Computed values

compound & space group & system & theory & mean separation of the defect's nitrogen atom from 2 neighbouring oxygen atoms [Å] \\
\hline
beta-gallia & C2/m, no. 12 & Mg–N defect pair (Mg$_{Ga}$–N$_{O}$), C1-symmetric configuration at the Ga (CN 6) and O (CN 3) positions, charge +3 & PBEsol at r²SCAN's lattice & 1.347 \\
cubic scandium(III) oxide & Ia$\bar{3}$, no. 206 & N–vacancy defect pair (N$_{O}$–V$_{Sc}$), C1-symmetric defect with net charge +1 & PBEsol at r²SCAN's lattice & 1.364 \\
rutile tin(IV) oxide & P4$_{2}$/mnm, no. 136 & In–N defect pair (In$_{Sn}$–N$_{O}$), C1-symmetric defect with net charge +3 & RPBE at r²SCAN's lattice & 1.369 \\